{"formula": "yttrium platinum selenide (YPtSe)", "sg": "#129", "xc": "r²SCAN+rVV10", "bulk modulus B0 [GPa]": 106}
{"formula": "AsO13Pb4Sn2Ta", "sg": "#31", "xc": "r²SCAN", "bulk modulus B0 [GPa]": 143}
{"formula": "bismuth pyrotitanate", "sg": "#4", "xc": "r²SCAN", "bulk modulus B0 [GPa]": 91}
{"formula": "platinum telluride (Pt3Te4)", "sg": "#164", "xc": "r²SCAN+rVV10", "bulk modulus B0 [GPa]": 55}
{"formula": "NiTi(BO3)2", "sg": "R-3", "xc": "r²SCAN+U", "bulk modulus B0 [GPa]": 181}
{"formula": "FeGe2O16TaTi4", "sg": "#12", "xc": "r²SCAN+U", "bulk modulus B0 [GPa]": 234}
{"formula": "Fe2NiPd intermetallic", "sg": "#123", "xc": "r²SCAN", "bulk modulus B0 [GPa]": 186}
{"formula": "terbium indium fluoride (TbIn3F6)", "sg": "#146", "xc": "r²SCAN", "bulk modulus B0 [GPa]": 10}
{"formula": "platinum zinc silicide (Pt4ZnSi3)", "sg": "#6", "xc": "r²SCAN", "bulk modulus B0 [GPa]": 180}
{"formula": "HfTaW3Re intermetallic", "sg": "#160", "xc": "PBEsol", "bulk modulus B0 [GPa]": 265}
{"formula": "sodium nitride", "sg": "#62", "xc": "r²SCAN", "bulk modulus B0 [GPa]": 23}
{"formula": "platinum sesquisulfide", "sg": "#166", "xc": "r²SCAN+rVV10", "bulk modulus B0 [GPa]": 59}